Calculated properties

the (010) orthorhombic TaRh<sub>2</sub> surface (space group Cmmm, no. 65) (11.9 Å thick film) was studied in optB88-vdW, where its work function equals 4.6 eV.